Simulation summary

AlGa3B4N4P4 (P-6m2) (on the lattice of AlGa3B4N4As4) was studied in PBE+D3, where its calculated band gap equals 0.25 eV.
WTaS3Se (P3m1) was studied in PBE+D3(BJ), where its density of states within about 0.2 eV of the Fermi energy equals 0.408 states/eV per atom.